Simulation summary

am-Ga2O3, O atom (neighbours Ga at 1.82 Å (which has 4 O), Ga at 1.89 Å (4 O), Ga at 2.11 Å (5 O); 2.31 Å from the defect) at an O vacancy (charge +2; the missing O was bonded to 4 Ga; nearest metals Ga at 2.1 Å, Ga at 2.2 Å, Ga at 2.3 Å, Ga at 2.4 Å and Ga at 3.3 Å)
functional: r²SCAN ΔSCF
remark: not checked against measurements; a learned potential made the glass; without the cell's charged background, about 0.2 eV higher per unit of positive charge
ΔE_B(O 1s) with respect to the pristine-film O average: 0.49 eV

orthorhombic Hf0.5Zr0.5O2(100) on amorphous SiO2, O atom (bonded to 1 Si at 1.68 Å, 1 Zr at 2.06 Å and 1 Hf at 2.26 Å; 2.1 Å from the defect's centre; 0.1 Å into the amorphous SiO2 from the interface) at an O vacancy (charge -1; spin moment 1 μB; 0.3 Å into the orthorhombic Hf0.5Zr0.5O2 from the interface) in a stack
functional: HSE06 ΔSCF
remark: atoms' shifts narrowly missed their lab check; one small model of the interface; the alloy is an ordered stand-in; the mean of any spin-split line
O 1s core-level shift relative to the same atom in the defect-free structure: -0.93 eV

amorphous HfO2 surface with OH at an areal density of 6.7 nm⁻², O atom (bonded to C, and to Hf of the surface) of intact adsorbed tBuCOOH, adsorption density 0.84 nm⁻²
functional: PBEsol ΔSCF on r²SCAN+rVV10 geometries
remark: not checked against measurements; one small patch, and a learned potential made the glass; at best metastable, as a reacted form is lower
core-level O 1s binding-energy shift (relative to O bonded to C in gaseous tBuCOOH): -0.85 eV

clean (0001) surface of cobalt, O atom (in ClMoO2; bonded to Mo) of reacted MoO2Cl2 (split into ClMoO2 (on Co) and Cl (on Co)), adsorption density 1.19 nm⁻²
functional: r²SCAN ΔSCF on r²SCAN+rVV10 geometries
remark: not checked against measurements; other products may be lower
O 1s core-electron binding energy shift (ΔCEBE) relative to O bound to Mo in an isolated MoO2Cl2 molecule once the adsorbate-free substrate's work function is added: -3.63 eV
O 1s XPS shift due to initial-state effects, relative to Mo-bound O in MoO2Cl2 vapor, after adding the work function of the surface without adsorbate: -0.64 eV
screening term in ΔE_B(O 1s) relative to Mo-bound O in MoO2Cl2(g), with the adsorbate-free work function φ added to the Fermi-referenced E_B: -2.99 eV

AlN(10-10) with coadsorbed NH2 and H, one on each first-layer Al and N atom, respectively, O atom (in C4H10AlO; bonded to C and Al; accepting 2 H bonds from N) of the adsorbed product of the step N-H* + AlMe2(OiPr) → N-AlMe(OiPr)* + CH4, adsorption density 1.08 nm⁻²
functional: HSE06 ΔSCF on r²SCAN+rVV10 geometries
remark: not checked against measurements; the product may have lower forms
O 1s binding energy shift relative to O bonded to C and Al in gas-phase AlMe2(OiPr): -1.47 eV

amorphous In-Ga-Zn-O (In:Ga:Zn = 5:1:6), O atom (neighbours Zn at 1.97 Å (which has 5 O), In at 2.04 Å (6 O), In at 2.15 Å (5 O), Zn at 2.41 Å (5 O)), undefected host, quenched structure no. 4
functional: r²SCAN ΔSCF
remark: not checked against measurements; a learned potential made the glass
ΔE_B(O 1s) with respect to the pristine-film O average: -0.02 eV

underdense amorphous InGaZnO4 of density 5.53 g/cm³, O atom (of a hydroxyl; neighbours Ga at 1.92 Å (which has 4 O), Zn at 1.96 Å (4 O), Zn at 2.39 Å (5 O); H at 0.974 Å; 0.97 Å from the defect) at interstitial H (charge +1; as a hydroxyl; nearest metals Zn at 2.3 Å, Ga at 2.4 Å, Zn at 2.8 Å, Zn at 2.9 Å and Zn at 3.1 Å)
functional: LAK ΔSCF on r²SCAN geometries
remark: a learned potential made the glass; without the cell's charged background, about 0.2 eV higher per unit of positive charge
ΔE_B(O 1s) with respect to the pristine-film O average: 2.21 eV

(001) silicon with Hf0.5Zr0.5O2 over an interlayer of SiO2, O atom (bonded to 2 Si at 1.65 to 1.66 Å with an angle of 139°; 2.6 Å from the defect's centre; 2.9 Å into the amorphous SiO2 from the Si/SiO2 interface at the channel's upper face) at an O vacancy (charge 0; 2.2 Å into the amorphous SiO2 from the Si/SiO2 interface at the channel's upper face) in a stack
functional: PBEsol ΔSCF on HSE06 geometries
remark: atoms' shifts narrowly missed their lab check; one small model of the interface
O 1s core-level shift relative to the mean binding energy inside the defect-free amorphous SiO2 on the channel's upper face: -0.38 eV
initial-state part of the O 1s shift (relative to the mean line inside the amorphous SiO2 on the channel's upper face without the defect): -0.11 eV
final-state (screening) part of the O 1s shift (relative to the mean line inside the amorphous SiO2 on the channel's upper face without the defect): -0.27 eV

amorphous In-Ga-Zn oxide (In:Ga:Zn = 2:1:3), O atom (neighbours Ga at 1.88 Å (which has 5 O), Zn at 2.02 Å (5 O), In at 2.21 Å (6 O), In at 2.38 Å (4 O); 3.44 Å from the defect) at an O vacancy (charge 0; the missing O was bonded to 1 In, 1 Ga and 2 Zn; nearest metals Zn at 1.7 Å, In at 1.7 Å, Ga at 2.0 Å, Zn at 2.4 Å and Zn at 3.5 Å)
functional: r²SCAN ΔSCF
remark: not checked against measurements; a learned potential made the glass; it may ionize in a larger cell; includes a lasting rearrangement of the glass
ΔE_B(O 1s) with respect to the pristine-film O average: -0.40 eV

GeO2 on Ge(111), O atom (bonded to 2 Ge at 1.73 to 1.74 Å with an angle of 142°; 5.7 Å into the amorphous GeO2 from the interface) in a stack
functional: HSE06 ΔSCF
remark: atoms' shifts narrowly missed their lab check; one small model of the interface
O 1s CLS vs. mean BE inside a-GeO2: -0.03 eV

α-cristobalite SiO2(101) slab with single (Q3) silanols at a coverage of 4.9 nm⁻², O atom (bonded to C and Al) of intact adsorbed Al(OMe)3, adsorption density 0.61 nm⁻²
functional: PBEsol ΔSCF on r²SCAN+rVV10 geometries
remark: not checked against measurements
core-level O 1s binding-energy shift (relative to O bonded to C and Al in gaseous Al(OMe)3): -0.82 eV

sandwich of m-phase HfO2(010) between tungsten (110) slabs (oxygen content raised by 5.6 atoms per nm²), O atom (bonded to 4 Hf at 2.10 to 2.22 Å; 3.2 Å from the defect's centre; 4.3 Å into the monoclinic HfO2(010) from the electrode's outer plane) at interstitial O (1.5 Å into the monoclinic HfO2(010) from the electrode's outer plane) in a stack
functional: PBEsol ΔSCF on r²SCAN geometries
remark: atoms' shifts narrowly missed their lab check; one small model of the interface
O 1s core-level shift relative to the same atom in the defect-free structure: 0.11 eV
initial-state O 1s binding energy shift relative to the same atom in the defect-free structure: 0.12 eV
ΔE_B^final(O 1s), screening term only, vs. the same atom without the defect: -0.01 eV

rutile SnO2 in P42/mnm, N on O's site next to Zn on Sn's site, charge +3, atom: O with 1 N at 1.28 Å and 2 Sn at 2.35 to 2.40 Å, 1.3 Å from the defect
functional: HSE06 ΔSCF on r²SCAN geometries
remark: such values missed their lab check
binding-energy shift of the O 1s photoemission peak from its position in the defect-free material: 3.96 eV

clean (110) surface of RuAl, O atom (bonded to Mo, and to Al and Ru of the surface) of intact adsorbed MoO2Cl2, adsorption density 1.00 nm⁻²
functional: r²SCAN ΔSCF on r²SCAN+rVV10 geometries
remark: not checked against measurements; partly dissociated, with a bond stretched by over 18%; at best metastable, as a reacted form is lower
O 1s core-electron binding energy shift (ΔCEBE) relative to O bound to Mo in an isolated MoO2Cl2 molecule once the adsorbate-free substrate's work function is added: -3.52 eV
O 1s XPS shift due to initial-state effects, relative to Mo-bound O in MoO2Cl2 vapor, after adding the work function of the surface without adsorbate: -0.74 eV
screening term in ΔE_B(O 1s) relative to Mo-bound O in MoO2Cl2(g), with the adsorbate-free work function φ added to the Fermi-referenced E_B: -2.78 eV

amorphous In-Ga-Zn-O (In:Ga:Zn = 4:2:3), O atom (of a hydroxyl; neighbours Zn at 1.93 Å (which has 4 O), Zn at 2.02 Å (5 O), Zn at 2.38 Å (5 O); H at 0.971 Å; 0.97 Å from the defect) at interstitial H (charge -1; as a hydroxyl; nearest metals Zn at 2.4 Å, Zn at 2.4 Å, Ga at 2.5 Å, Zn at 2.6 Å and Ga at 2.8 Å)
functional: HSE06 ΔSCF on r²SCAN geometries
remark: a learned potential made the glass; it may ionize in a larger cell; metals trap two of the electrons, and in HSE06 such forms are almost never as stable as charge +1; without the cell's charged background, about 0.2 eV higher per unit of positive charge
ΔE_B(O 1s) with respect to the pristine-film O average: 0.99 eV

monoclinic ZrO2, S_O center, charge +2, on the O site with 3 Zr at 2.05 to 2.16 Å, atom: O with 1 S at 1.70 Å and 3 Zr at 2.18 to 2.28 Å, 1.7 Å from the defect
functional: HSE06 ΔSCF on r²SCAN geometries
remark: such values missed their lab check
oxygen 1s core-electron binding energy minus its value at the same site in the defect-free lattice: 2.62 eV
O 1s core-level binding energy shift relative to the average over O sites in the perfect crystal: 2.37 eV

Al2O3 on In3GaZn2O8 (both amorphous), O atom (bonded to 3 Al at 1.73 to 2.07 Å; 4.2 Å into the amorphous Al2O3 from the interface) in a stack
functional: r²SCAN ΔSCF on HSE06 geometries
remark: atoms' shifts narrowly missed their lab check; one small model of the interface; includes this model's interface dipole
O 1s CLS vs. mean BE inside a-In3GaZn2O8: 0.44 eV

Ti3AlC–monoclinic HfO2–Ti3AlC junction with all three layers (001)-oriented, O atom (bonded to 3 Hf at 2.06 to 2.22 Å; 3.0 Å from the defect's centre; 3.2 Å into the monoclinic HfO2(001) from the electrode's outer plane) at interstitial O (2.1 Å into the monoclinic HfO2(001) from the electrode's outer plane) in a stack
functional: LAK ΔSCF on r²SCAN geometries
remark: atoms' shifts narrowly missed their lab check; one small model of the interface; includes a wider rearrangement of the stack; the stack's own moments are left out; the shift's zero is unsure by a few tenths of an eV
O 1s binding energy shift referenced to the average in defect-free monoclinic HfO2(001) at 3–5.5 Å from the metal: -0.44 eV

clean (110) surface of tungsten, O atom (bonded to H and C, and to W of the surface) of intact adsorbed HCOOH, adsorption density 0.88 nm⁻²
functional: RPBE ΔSCF on r²SCAN+rVV10 geometries
remark: not checked against measurements
O 1s CLS with the bare substrate's work function added, vs. gaseous HCOOH (O site bonded to H and C): -2.60 eV

orthorhombic Hf0.5Zr0.5O2 between TiN(111) electrodes with 5.6 more O per nm², O atom (bonded to 3 Ti at 2.10 to 2.40 Å and 2 Zr at 2.17 to 2.32 Å; 2.9 Å from the defect's centre; 1.5 Å outside the electrode's outer plane that the polarization points away from) at F on O's site (1.3 Å outside the electrode's outer plane that the polarization points away from) in a stack
functional: LAK ΔSCF on r²SCAN geometries
remark: atoms' shifts narrowly missed their lab check; one small model of the interface; the oxide has a head-to-head domain wall
O 1s core-level shift relative to the same atom in the defect-free structure: 0.12 eV

HfSiO4 in I41/amd, N on O's site, charge -1, atom: O with 1 Si at 1.64 Å and 2 Hf at 2.06 to 2.30 Å, 2.5 Å from the defect
functional: PBEsol ΔSCF on r²SCAN geometries
remark: such values missed their lab check
binding-energy shift of the O 1s photoemission peak from its position in the defect-free material: -0.68 eV

SiO2 on InGaZnO4 (both amorphous), O atom (bonded to 1 H at 0.97 Å, 1 Zn at 2.14 Å and 2 In at 2.24 to 2.34 Å; bonded to the added H; 2.3 Å into the amorphous InGaZnO4 from the interface) at a Ga vacancy with added H (charge +1; spin moment 1 μB; 2.8 Å into the amorphous InGaZnO4 from the interface) in a stack
functional: HSE06 ΔSCF
remark: atoms' shifts narrowly missed their lab check; one small model of the interface; the mean of any spin-split line; includes a wider rearrangement of the stack
O 1s core-level shift relative to the same atom in the defect-free structure: 1.34 eV

amorphous In-Ga-Zn oxide (In:Ga:Zn = 5:1:3), O atom (neighbours Zn at 2.01 Å (which has 4 O), In at 2.13 Å (5 O), In at 2.15 Å (5 O), Zn at 2.16 Å (4 O); 2.31 Å from the defect) at an O vacancy (charge +2; the missing O was bonded to 2 In, 1 Ga and 1 Zn; nearest metals In at 2.3 Å, In at 2.3 Å, Zn at 2.5 Å, Ga at 2.9 Å and In at 3.3 Å)
functional: r²SCAN ΔSCF
remark: not checked against measurements; a learned potential made the glass; the structure isn't a minimum in HSE06; includes a lasting rearrangement of the glass; without the cell's charged background, about 0.2 eV higher per unit of positive charge
ΔE_B(O 1s) with respect to the pristine-film O average: 0.10 eV

amorphous In-Ga-Zn-O (In:Ga:Zn = 3:1:2), O atom (neighbours Ga at 1.95 Å (which has 5 O), In at 2.05 Å (5 O), In at 2.15 Å (6 O), In at 2.35 Å (4 O); 2.9 Å from the defect) at an O vacancy (charge 0; the missing O was bonded to 3 In and 1 Zn; nearest metals Zn at 1.6 Å, In at 1.9 Å, In at 2.5 Å, In at 2.9 Å and In at 3.1 Å)
functional: LAK ΔSCF on r²SCAN geometries
remark: not checked against measurements; a learned potential made the glass; it may ionize in a larger cell
ΔE_B(O 1s) with respect to the pristine-film O average: -0.01 eV